{"compound": "Al(C2H5)I adsorbed on Al/Cu-terminated η2-CuAl(001) (axes b < c < a)", "method": "rev-vdW-DF2", "sum of net atomic Bader charges over the adsorbate [e]": -0.02, "work function shift on adsorption at 1 adsorbate per 1.23 nm² [eV]": 0.14, "upper end of the adsorbate's harmonic vibrational spectrum [cm^-1]": 2974}